Computed values

ZnSe, boron interstitial / r2SCAN meta-GGA / distance from the B atom to its nearest neighbour, Zn (charge +1): 1.93 Å / distance from the B atom to its nearest neighbour, Se (charge 0): 1.86 Å / distance from the B atom to its nearest neighbour, Se (charge -1): 1.93 Å